First-principles data

With r2SCAN meta-GGA, we obtain for the S-Se pair (S_{Si}–Se_{Si}) in silicon-I (charge +1, C3v symmetry, atom: the defect's S, with 3 Si as neighbours) an on-site force constant along the stiffest axis (all other atoms fixed) of 9.73 eV/Å², an on-site force constant along the intermediate principal axis (all other atoms fixed) of 9.67 eV/Å² and an on-site force constant along the softest direction (all other atoms fixed) of 4.09 eV/Å². Calculations on a near-interfacial As vacancy in the HfO2/GaAs(001) heterostructure (Ga-terminated substrate) (1.8 Å into the GaAs from interface 1, the upper cation-terminated (001) face of GaAs against HfO2, at a site bonded to 4 Ga, Fermi level at the VBM of GaAs, against grey As) with r2SCAN meta-GGA (remark: one site in one model; includes a wider rearrangement of the stack; not converged with the cell's size; not checked against measurements) yield a defect formation energy E_f for q = -2 of 4.99 eV. Calculations on a C atom (in C2H6Al; bonded to 3 H and Al) of the adsorbed product of the step AlMe3 → AlMe2* + Me* on bare wurtzite ZnO(10-10) (coverage 0.75 per nm²) with r2SCAN+rVV10 (remark: the product may have lower forms) yield a shortest C-H bond distance of 1.09 angstrom, a length of the longest carbon–hydrogen bond of 1.10 angstrom, a bond distance R(C–Al) of 1.95 angstrom and a height above the topmost non-hydrogen atom of the adsorbate-free surface of 2.5 angstrom. Calculations on a surface Al atom (bonded to 5 O, and to O of the adsorbate; 1.6 Å below the adsorbate-free surface's top heavy atom; one of 2 alike) beside reacted acetylacetone (enol) (split into C5H7O2 (on Al) and H (on O)) on hydroxyl-covered α-Al2O3(1-102) bearing 4.1 bridging and 4.1 terminal OH per nm² (at a coverage of 0.82/nm²) with PBEsol ΔSCF on r2SCAN+rVV10 geometries (remark: other products may be lower) yield an EB(Al 2p3/2) − EB(substrate Al 2p3/2) of 0.50 eV. Calculations on the Mg-vacancy pair (Mg_{Hf}–v_{O}) in o-hafnium oxide (Pca21) (charge +1, spin 1/2, on the O site with 3 Hf at a mean 2.10 Å, about C1 symmetry, nucleus: O with 1 Mg at 2.06 Å and 3 Hf at 2.10 to 2.21 Å, 2.86 Å from the atom with the most spin) with r2SCAN on HSE06 geometries (remark: this charge is never the stable one; the electron may be partly the host's own) yield a N↑ − N↓ in the atom's Voronoi cell of 0.026 electrons. Calculations on P on Al's site in wurtzite AlN (P63mc) (charge 0, C3v symmetry, atom: the defect's P, with 3 N as neighbours) with r2SCAN meta-GGA yield an on-site force constant along the stiffest axis (all other atoms fixed) of 25.9 eV/Å², an on-site force constant along the intermediate principal axis (all other atoms fixed) of 18.8 eV/Å² and an on-site force constant along the softest direction (all other atoms fixed) of 18.6 eV/Å². With ωB97M-V/SMD//B3LYP-D4, we obtain for Si–O bond cleavage in SiF3-OSi(OH)3 (a cluster model of SiO2) by OH⁻ in aqueous solution (1 further explicit water, etchant at 1 mol/L, a second alternative to the lowest path found, associative path) (remark: this method missed its lab check; with so few waters the barrier may be far off) a Gibbs free energy of activation ΔG‡ at 25 °C for the greatest climb from the reactants or any previously reached minimum of 98.9 kJ mol⁻¹. With r2SCAN meta-GGA, we obtain for an In atom (bonded to 5 O; 2.99 Å from the defect) at interstitial H (charge -1; as a hydroxyl; nearest metals Zn at 2.6 Å, In at 2.7 Å, In at 3.0 Å, In at 3.1 Å and In at 3.1 Å) in amorphous phase of In-Ga-Zn-O with 2:1:1 cation stoichiometry (remark: such values missed their lab check, which had only other elements; a learned potential made the glass; metals trap two of the electrons, and in HSE06 such forms are almost never as stable as charge +1; includes a lasting rearrangement of the glass) a C_Q (e²qQ/h) of ¹¹⁵In of 141 MHz and an asymmetry ηQ of the quadrupole coupling tensor of 0.76. With r2SCAN+rVV10, we obtain for a Si dangling bond (backed by three C) near the interface of SiO2 on 4H-SiC(1-100) (0.2 Å into the 4H-SiC from interface 1, total charge 0, reaction: Si• + HF → Si-F + H) (remark: one path at one site in one model; not checked against measurements) an E(separated products) − E(separated reactants) of -0.65 eV. Calculations on the band of the Si-O stretch of O bonded to Hf and Si (mixed with the Hf-O stretch of O bonded to Hf and Si; one mode per cell) at the reacting site after the step O-HfI3* + H2O → O-HfI2(OH)* + HI (earlier: HfI4 binds at O-H and loses I as HI) on α-cristobalite SiO2(101) with 4.9 single silanols per nm² (1.6 nm² cell) with rev-vdW-DF2 (remark: such values missed their lab check in r2SCAN+rVV10; the product may have lower forms) yield a ν̃_harm of 981 cm^-1. With ωB97M-V/SMD//B3LYP-D4, we obtain for the aqueous cleavage of the Si-O bond of Si(OH)3-OSi(CH3)3 (a cluster model of a silylated oxide or low-k film) by HF (3 further explicit waters, etchant at 1 mol/L, associative path) (remark: this method missed its lab check) a reactant complex (RC) electronic energy relative to infinitely separated reactants of -38.7 kJ mol⁻¹, an electronic energy of TS1 (Si–F bond formation and 2 H transfers) relative to the separated reactants of -2.6 kJ mol⁻¹, an electronic energy ΔE of the first intermediate (an adduct) with the separated reactants as zero of -22.5 kJ mol⁻¹, a relative electronic energy of TS2 (H transfer, separated reactants as zero) of -22.1 kJ mol⁻¹, an electronic energy of the addition intermediate Int2 relative to the separated-reactant asymptote of -34.0 kJ mol⁻¹ and a TS3 electronic energy (Si-O bond breaks, vs. free reactants) of -28.0 kJ mol⁻¹. Calculations on P on Si's site next to Y on Zr's site in ZrSiO4 (I41/amd) (charge +1, spin 1/2, about Cs symmetry, nucleus: Zr with 8 O at 2.06 to 2.28 Å, 2.28 Å from the atom with the most spin) with PBEsol on HSE06 geometries (remark: the isotropic part lacks core polarization) yield a b(⁹¹Zr) (axial hf coupling, A∥ = a + 2b) of 0.17 MHz. With r2SCAN+rVV10 with spin–orbit coupling, we obtain for free-standing 2H-phase MoTe2 monolayer with one Te atom replaced by CH3 (remark: the same atoms are lower as another defect; such values missed their lab check) a (1-/2-) double acceptor level above the valence band of 1.66 eV, a (1-/2-) double acceptor level below the conduction band of -0.62 eV and a CTL (-1/-2) w.r.t. vacuum of -3.29 eV. With a collision-limit estimate on CCSD(T)//PBE0-D3(BJ), we obtain for the gas-phase reaction Zr(iPr)(OMe)3 → Zr(OMe)3 + iPr (remark: not checked against measurements) an upper bound on log10(k∞/s⁻¹) at 400 °C of -0.5. With rev-vdW-DF2, we obtain for SiCl4(ads) → SiCl3(ads) + Cl(ads) on iPr-dad-precovered (0.6 nm⁻²) Co/Si-terminated CoSi(100) (1.56 nm² cell, iPr-dad: 1,4-diisopropyl-1,4-diazabutadiene) (remark: DFT didn't follow the whole path) a breaking Cl-Si bond distance at the TS of 2.16 angstrom, an imaginary frequency of the transition state (magnitude, rigid slab) of 123 cm^-1, a net atomic Bader charges summed over the adsorbate in the transition state of -0.24 e and a change in forward activation energy on including zero-point energy of -0.02 eV. Calculations on a C monomer on Rh(100) with DFT (PBEsol) (remark: the same calculation in r2SCAN+rVV10 missed its lab check on barriers) yield a hopping diffusion barrier E_hop along the lowest-barrier direction of 1.605 eV.